r2SCAN+rVV10//rev-vdW-DF2 run on reaction Br2* → 2 Br* on Al-terminated Al3Ti(110) (remark: the same calculation in rev-vdW-DF2 missed its lab check; no saddle, as the path falls straight to the products; a reactant or product has no intact minimum) finished: E_a,app along the proposed path (gas-phase reactant as reference) = -1.84 eV
optB88-vdW//rev-vdW-DF2 run on the reaction Co(CO)3(NO)* → Co(CO)2(NO)* + CO* on Co(0001) (remark: the same calculation in rev-vdW-DF2 missed its lab check; it probably has a faster way to split; no saddle, as the path falls straight to the products) finished: E_a,app along the proposed path (gas-phase reactant as reference) = -2.53 eV
rev-vdW-DF2 run on *AlHF2 → *AlF2 + *H over Ir(111) (remark: this method missed its lab check; no saddle was found on the path) finished: E_a,app along the proposed path (gas-phase reactant as reference) = -2.39 eV
rev-vdW-DF2 run on *Al(CH3)Br2 → *Al(CH3)Br + *Br over Mo(110) (remark: this method missed its lab check; no saddle, as the path falls straight to the products; a reactant or product has no intact minimum; further bonds break past the saddle) finished: E_a,app along the proposed path (gas-phase reactant as reference) = -2.83 eV
r2SCAN+rVV10//rev-vdW-DF2 run on the reaction Si3H8* → SiH3SiHSiH3* + H* on Co/Si-terminated CoSi(100) (remark: the same calculation in rev-vdW-DF2 missed its lab check; it probably has a faster way to split; no saddle was found on the path; the slab's lower magnetic state isn't used) finished: E_a,app along the proposed path (gas-phase reactant as reference) = -3.70 eV
optB88-vdW//rev-vdW-DF2 run on reaction AlH3(N(CH3)3)* → AlH3* + N(CH3)3* on Al-terminated θ-CuAl2(001) precovered with 8.2 Cl per nm², 1.46 nm² cell (remark: the same calculation in rev-vdW-DF2 missed its lab check on clean surfaces' barriers; the surface itself rearranges; any barrier to entering the layer is left out; no saddle, and the path may rise further) finished: E_a,app along the proposed path (gas-phase reactant as reference) = -0.80 eV
optB88-vdW//rev-vdW-DF2 run on the reaction Zn(C2H5)Cl* → Zn(C2H5)* + Cl* on Ru(0001) (remark: the same calculation in rev-vdW-DF2 missed its lab check; no saddle, as the path falls straight to the products; a reactant or product has no intact minimum) finished: E_a,app along the proposed path (gas-phase reactant as reference) = -1.40 eV
RPBE//rev-vdW-DF2 run on *Zn(C2H5)F → *Zn(C2H5) + *F over W(110) (remark: no saddle, as the path falls straight to the products) finished: E_a,app along the proposed path (gas-phase reactant as reference) = -1.35 eV